Task: estimate the HSE06 hybrid DFT result for ordered In0.5Ga0.25Al0.25Te (I-42m, tetragonal).
Answer: calculated VBM–CBM gap 0.17 eV

Task: estimate the r²SCAN+rVV10 result for Ag2Nb2MoO8F2 (Aem2, orthorhombic).
Answer: calculated VBM–CBM gap 1.68 eV

Q: What does HSE06 hybrid DFT give for Li2CdSiSe4 (Pmn2_1, orthorhombic)?
A: The calculated VBM–CBM gap is 2.97 eV.

Q: What does HSE06 hybrid DFT give for Li18Cd11Sn9SbHS39 (P1)?
A: The calculated VBM–CBM gap is 2.76 eV.

Q: What does HSE06 hybrid DFT give for MnFeCr10N12 (P4mm, tetragonal)?
A: The calculated VBM–CBM gap is 0.00 eV.

Task: estimate the HSE06 hybrid DFT result for Ce2ZrO6 (C2/c, monoclinic).
Answer: calculated VBM–CBM gap 3.63 eV

Q: What does r2SCAN meta-GGA give for KZr4N5 (R-3m, rhombohedral)?
A: The calculated VBM–CBM gap is 0.00 eV.

Task: estimate the HSE06 hybrid DFT result for La3Al2B3O12 (Ia-3d).
Answer: calculated VBM–CBM gap 3.63 eV

Task: estimate the HSE06 hybrid DFT result for ScInS2 (P63/mmc).
Answer: calculated VBM–CBM gap 0.94 eV

Task: estimate the r²SCANh result for Zn16TcP7N24 (Pm, monoclinic).
Answer: calculated VBM–CBM gap 1.48 eV

Task: estimate the HSE06 hybrid DFT result for Cs2Ca2BiSb (P4/nmm, tetragonal).
Answer: calculated VBM–CBM gap 1.98 eV

Task: estimate the r2SCAN meta-GGA result for Zr5ZnSn3 (Pnma, orthorhombic).
Answer: calculated VBM–CBM gap 0.00 eV

Q: What does HSE06 hybrid DFT give for Li2ZnSnTe4 (I-4, tetragonal)?
A: The calculated VBM–CBM gap is 1.80 eV.

Task: estimate the r²SCAN+U result for CaPbV2O8 (Pnnm).
Answer: calculated VBM–CBM gap 2.61 eV

Q: What does HSE06 hybrid DFT give for TcSn15Ge31Si16O (P1, triclinic)?
A: The calculated VBM–CBM gap is 0.43 eV.

Task: estimate the r2SCAN meta-GGA result for RbPb26Se26F (Fm-3m).
Answer: calculated VBM–CBM gap 0.87 eV